DFT results

With r2SCAN, we obtain for the bound He–vacancy pair, with the vacancy on the Si site, in TiSi2 (No. 70) (He next to 1 Ti, including the vacancy's formation, He taken from He gas, removed Si referred to the pure element) (remark: not checked against measurements) a solution energy (without zero-point energy) of 3.75 eV and a solution energy (with zero-point energy) of 3.84 eV.
Calculations on MoO2Cl2 adsorbed on Ru(0001) slab carrying a complete H adlayer in the fcc hollows (1.01 nm² cell) with rev-vdW-DF2//r²SCAN+rVV10 (remark: not checked against measurements) yield a molecular adsorption energy (negative if bound) of -0.37 eV.
With RPBE//rev-vdW-DF2, we obtain for the reaction 1/2 [RhCl(CO)2]2(g) + 1/10 Si2H6(g) → Rh(s) + 1/5 SiCl2(g) + 2 CO(g) + 3/5 HCl(g) (remark: this method missed its lab check, putting depositions too far uphill) an electronic reaction energy of 1.64 eV, a reaction free energy with each gas at 1 bar (200 °C) of 0.04 eV, a reaction free energy with each gas at 1 bar (300 °C) of -0.27 eV and a reaction free energy with each gas at 1 bar (400 °C) of -0.57 eV.
With r2SCAN, we obtain for an O atom (bonded to 3 In and 1 Zn; 3.82 Å from the defect) at an O vacancy (charge +2; the missing O was bonded to 3 In; nearest metals In at 2.2 Å, In at 2.2 Å, In at 2.7 Å, In at 3.4 Å and In at 3.6 Å) in amorphous indium gallium zinc oxide with an atomic ratio of In:Ga:Zn = 3:1:1 (remark: not checked against measurements; a learned potential made the glass; includes a lasting rearrangement of the glass; without the cell's charged background, about 0.2 eV higher per unit of positive charge; with the core hole its sign may differ) an initial-state O 1s binding-energy shift (relative to its element's mean in the defect-free film) of 0.14 eV and an initial-state O 1s binding-energy shift (relative to the same atom without the defect) of 0.24 eV.
With r²SCAN+rVV10, we obtain for the band of the antisymmetric Hf-Cl stretch of Cl bonded to Hf (2 modes per cell) at the reacting site after the step C-H* + HfCl4 → C-HfCl3* + HCl on diamond(111), with one H on each top C atom (0.9 nm² cell) (remark: the product may have lower forms) a harmonic wavenumber (intensity-weighted mean) of 372 cm-1.
Calculations on the C(O) defect in m-ZrO2 (charge +2, spin 1, on the O site with 3 Zr at a mean 2.09 Å, about C1 symmetry, nucleus: O with 4 Zr at 2.15 to 2.28 Å, 2.67 Å from the atom with the most spin) with DD-PBE0 on HSE06 geometries (remark: this charge is never the stable one; the ground state is unsure) yield an isotropic ¹⁷O hyperfine coupling a of -6.61 MHz, an axial ¹⁷O hyperfine coupling b (A∥ = a + 2b) of -2.44 MHz, a quadrupole coupling eQVzz/h of ¹⁷O of -0.53 MHz and a net spin on the atom (in its Voronoi cell) of 0.040 electrons.
With r2SCAN, we obtain for the W/TaN/W sandwich with bcc (110) metal and a 7-plane, N-terminated B1 TaN(111) interlayer (listed from the bottom up, matched at 6:5:6 surface cells, strained by up to 1.3%, each crystal's close-packed rows turned from the last one's by 19° then 19°) (remark: an idealized interface; a lower structure may exist) an interlayer spacing (between the lower W and the TaN) of 1.68 Å, a shortest W-N distance (between the lower W and the TaN) of 2.02 Å and a shortest W-Ta distance (between the lower W and the TaN) of 2.80 Å.
Calculations on O-doped GaN (P63mc, 6.25% of N sites substituted, 2.7×10²¹ cm⁻³) (periodic array of neutral dopants, at the undoped r2SCAN lattice, no spin-orbit coupling) with r2SCAN (remark: the same calculation in HSE06 missed its lab check) yield an optical effective mass along c (undoped host with as many electrons in rigid bands) of 0.593 m_e and an optical effective mass perpendicular to c (undoped host with as many electrons in rigid bands) of 0.663 m_e.
With r2SCAN, we obtain for lutetium-doped R3m InGaZnO4 with a dopant concentration of 3.1×10²¹ cm⁻³ (25% of the indium sites) (crystal with Ga and Zn in separate layers, periodic array of neutral dopants, at the undoped r2SCAN lattice, no spin-orbit coupling) (remark: not checked against measurements) a number of free carriers per dopant in the host's bands of 0.00.
Calculations on O on As's site next to a vacancy of Ga in zinc-blende GaAs (F-43m) (charge -1, spin 1/2, about Cs symmetry, nucleus: As with 4 Ga at 2.45 to 2.47 Å, 4.16 Å from the atom with the most spin, mean of 2 alike, the higher in isotropic coupling's size of 2 such) with r²SCAN on HSE06 geometries yield a net spin on the atom (in its Voronoi cell) of 0.026 electrons.
With HSE06, we obtain for Na on Ga's site in wurtzite GaN (P63mc) (charge 0, spin 1, about Cs symmetry, nucleus: Na with 4 N at 2.18 to 2.25 Å, part of the defect, 2.25 Å from the atom with the most spin) (remark: the isotropic part lacks core polarization) a principal ²³Na hyperfine value (smallest in size) of -0.24 MHz, a principal ²³Na hyperfine value (middle in size) of -5.36 MHz and a principal ²³Na hyperfine value (largest in size) of -19.2 MHz.
Calculations on P-substituted 4H-SiC (P63mc, 2.78% of Si atoms replaced, dopant density 1.3×10²¹ cm⁻³) (periodic array of neutral dopants, site beside 4 C (quasi-cubic), at the undoped r2SCAN lattice, site symmetry 3m, no spin-orbit coupling) with r2SCAN (remark: not checked against measurements; another form is close in energy, and other methods may prefer it) yield a dopant scattering potential for electrons (rms matrix element times cell volume, between states 0.79 Å⁻¹ apart and 0.40 eV from the band edge) of 24 eV Å³.
Calculations on 3C-SiC (F-43m) containing 1.5×10²¹ cm⁻³ of substitutional B_Si (3.12% of the Si sublattice) (periodic array of neutral dopants, at the undoped r2SCAN lattice, no spin-orbit coupling) with r2SCAN (remark: not checked against measurements) yield a Fermi level below the valence band edge of 0.158 eV and a Fermi level below the conduction band edge of 1.861 eV.
Calculations on Cl(O)–N(O) in corundum (Al2O3) (charge 0) with r2SCAN yield a Bader charge of O (one atom 4.8 Å from the defect's centre) of -1.67 e.
With transition-state theory on r²SCAN+rVV10, we obtain for (dimethylamino)trimethylsilane adsorbed on β-phase Si3N4(0001) covered by 6.0 OH and 6.0 NH per nm² (1.50 nm² cell) (remark: not checked against measurements; the slab has a lower form) a Arrhenius activation energy of molecular desorption (250 °C) of 0.87 eV, a log10 of the prefactor of molecular desorption in s⁻¹ (250 °C) of 17.7, a log10 of the rate constant of molecular desorption in s⁻¹ (150 °C) of 7.4, a log10 of the rate constant of molecular desorption in s⁻¹ (250 °C) of 9.4, a log10 of the rate constant of molecular desorption in s⁻¹ (350 °C) of 10.7 and a log10 of the rate constant of molecular desorption in s⁻¹ (450 °C) of 11.6.
With LAK with a full core hole on r²SCAN geometries, we obtain for an O atom (neighbours Ga at 1.86 Å (which has 4 O), Zn at 1.99 Å (4 O), In at 2.13 Å (5 O); 1.7 Å from the defect) at an O vacancy (charge +2; the missing O was bonded to 1 In, 1 Ga and 1 Zn; nearest metals Zn at 2.0 Å, In at 2.3 Å, Ga at 2.9 Å, Zn at 3.2 Å and Ga at 3.3 Å) in low-density amorphous InGaZnO4 (4.75 g/cm³) (remark: such values missed their lab check; a learned potential made the glass) a shift of the onset of the O K-edge absorption (relative to the same atom without the defect) of 0.21 eV and a shift of the centroid of the O K-edge absorption (relative to the same atom without the defect) of -0.11 eV.
Calculations on interstitial C next to interstitial O in diamond cubic Si (Fd-3m) (charge +1, spin 1/2, about Cs symmetry, nucleus: Si with 1 O at 1.77 Å, 1 C at 1.82 Å and 3 Si at 2.32 to 2.59 Å, 1.82 Å from the atom with the most spin, mean of 2 alike) with r²SCAN on HSE06 geometries (remark: sensitive to the k-mesh) yield a net spin on the atom (in its Voronoi cell) of 0.009 electrons.
Calculations on a C atom (in CO; bonded to O, and to 4 W of the surface) of reacted tricarbonyl(1,3-cyclohexadiene)ruthenium (split into C8H8O2Ru (on W) and CO (on W)) on uncovered (110) face of tungsten (coverage 0.88 per nm²) with r²SCAN+rVV10 (remark: other products may be lower) yield a bond length C-O of 1.25 Å, a shortest bond length C-W (to the surface) of 1.98 Å, a longest bond length C-W (to the surface) of 2.76 Å and a height above the adsorbate-free surface's top heavy atom of 1.4 Å.
With PBEsol ΔSCF on HSE06 geometries, we obtain for an added F atom (bonded to 2 Al at 1.83 to 1.98 Å with an angle of 134°; 0.1 Å into the amorphous Al2O3 from the interface) at an O vacancy with added 2 F (charge 0; 0.5 Å into the amorphous Al2O3 from the interface) in a stack of amorphous InGaZnO4 with an amorphous Al2O3 overlayer (remark: atoms' shifts narrowly missed their lab check; one small model of the interface; includes a wider rearrangement of the stack; atoms move off their sites) a core-level F 1s binding energy (from the valence band maximum of amorphous InGaZnO4, calibrated to one measured line) of 684.18 eV.
Calculations on gaseous CCl2I (name: dichloroiodomethyl radical) with B2GP-PLYP-D3(BJ)//ωB97X-D3(BJ) (remark: not checked against measurements) yield a vertical ionization energy of 8.01 eV, a vertical electron affinity of 0.90 eV, an adiabatic electron affinity of 2.10 eV and an anion vertical detachment energy of 3.06 eV.
Calculations on the Al(Pd) defect in AlPd (No. 198) with RPBE + dilute-defect thermodynamics with r²SCAN vibrations (remark: not checked against measurements) yield a log10 of the equilibrium concentration per lattice site at 400 °C (stoichiometric crystal) of -9.9, a log10 of the equilibrium concentration per lattice site at 400 °C (0.2 at.% excess Al) of -2.7 and a log10 of the equilibrium concentration per lattice site at 400 °C (0.2 at.% excess Pd) of -17.1.
Calculations on the reaction Al(N(CH3)2)3* + Ti(N(CH3)2)2Cl2* → Al(N(CH3)2)3Cl* + Ti(N(CH3)2)2Cl* on Al-terminated Al3Ti(110) with RPBE//rev-vdW-DF2 (remark: this method puts whole depositions too far uphill) yield a reaction energy (each species adsorbed separately) of 0.21 eV.
Calculations on pseudomorphic V on Mo(100) (3 monolayers) with r²SCAN+rVV10 (remark: the slab's magnetism may be an artefact) yield a work function of 3.85 eV, a shortest distance from the first layer to substrate Mo of 2.68 Å, a Bader charge per atom of the first layer of 0.48 e, a magnitude of the top layer's Hirshfeld spin moment per atom of 1.43 μB and a top layer's d-band centre relative to the Fermi level of 0.80 eV.
Calculations on the gas-phase ion-pair formation e⁻ + ZrCl2(OMe) → ZrCl2⁻ + OCH3⁺ (rearranged) + e⁻ with ωB97M-V//ωB97X-D3(BJ) (remark: not checked against measurements) yield a thermochemical threshold energy at 0 K of 10.85 eV.